Computed values

## InP (F-43m), antiphase boundary on (110), after sliding sideways from the ideal structure, with 2×10²⁰ free electrons per cm³
LDA on r2SCAN geometries results
remark: not checked against measurements
planar fault energy: 372 mJ/m²

## CdSe (P63mc), I2 stacking fault on (0001)
DFT-r2SCAN results
planar fault energy: 1.3 mJ/m²
unrelaxed fault energy: 1.4 mJ/m²

## GaN (P6₃mc), IDB* inversion domain boundary on (101̄0), in-plane biaxial strain of −2% (negative = compressive)
DFT-r2SCAN results
remark: not checked against measurements
planar fault energy: 402 mJ/m²

## AlSb (F4̄3m), (111) CTB, rotation twin, with 2×10²⁰ mobile holes per cubic centimetre
DFT-r2SCAN results
remark: not checked against measurements
planar fault energy: 12.8 mJ/m²

## GaAs (F4̄3m), (110) antiphase boundary, offset in-plane from the ideal structure, fixed normal stress giving 3% compressive strain along the normal, incl. work against it
DFT-r2SCAN results
remark: not checked against measurements
planar fault energy: 508 mJ/m²

## ZnS (F-43m), coherent twin boundary on (111), a rotation twin, under 2% tensile biaxial strain in the plane
PBEsol on r2SCAN geometries results
remark: not checked against measurements
planar fault energy: 8.3 mJ/m²

## Ti (P6₃/mmc), extrinsic-type stacking fault on the (0001) plane
PBEsol on r2SCAN geometries results
remark: not checked against measurements
planar fault energy: 441 mJ/m²

## GaP (F-43m), intrinsic stacking fault on (111)
r2SCAN with an RPA correction results
planar fault energy: 43.8 mJ/m²